Within DFT-PBE, LiMgPtP in P6_3mc, hexagonal is found to have a D_calc of 6.86 g/cm³, an E_compound − E_competing phases of 138 meV atom⁻¹, an atomization energy per atom of 3.68 eV per atom and a total DOS at the Fermi energy of 0.11 per eV per atom.